BEEF-vdW predicts that a neutral W vacancy in NbWCr2 in P4/mmm (32-atom cell) has a density of states within about 0.4 eV of the Fermi level of 0.945 states/eV per atom.

GGA-PBEsol predicts that Zn4Cu2Mg in I4/mmm has a lowest optical phonon at the zone centre (negative if imaginary) of 82.23 cm⁻¹.

GGA-PBEsol gives a neutral Hg vacancy in BeHgGeSe4 in I-4 (35-atom cell) (remark: doubtful: the moment doesn't fit the electron count, so bands are partly filled on this k-mesh) a net spin moment of the cell of 1.102 μB and a largest spin moment on one atom of 0.105 μB.

v2-sregTM predicts that D022 Pd3V (remark: not the ground state) has a magnetic moment of 0.2 μB/atom.